Simulation summary

| crystal | system | theory | remark | result |
|---|---|---|---|---|
| SiO₂(101) surface (α-cristobalite) bearing 4.9 OH/nm² as single silanols | reaction O-H* + Hf(OEt)4 → O-Hf(OEt)3* + EtOH (first ligand exchange), cell cross-section 1.63 nm² parallel to the surface | r2SCAN+rVV10 | not checked against measurements | adsorption energy prior to reaction, negative for binding -1.75 eV; overall reaction energy, from separated reactants to separated products -1.26 eV; ΔE_rxn from the separated reactants to the separated products, at the most favourable site found -1.34 eV; reaction energy from separated reactants to adsorbed products, before desorption -2.26 eV; energy needed to release the adsorbed product into the gas phase 1.00 eV |
| H-terminated Si(111) with one H per top-layer Si atom | etch step (*Si)GeH2(OH) + HF(g) → *SiH + GeH2F(OH)(g) (HF breaking the last Ge-Si back bond), simulation cell with a 1.15 nm² cross-section parallel to the surface | ωB97M-V//r2SCAN+rVV10 | not checked against measurements | pre-reaction adsorption energy, negative for a bound state -0.52 eV; net reaction energy including product desorption, relative to the separated reactants -0.27 eV; reaction energy from the separated reactants to the adsorbed products, before desorption -0.50 eV; energy of the desorbed gaseous product relative to its adsorbed state 0.23 eV |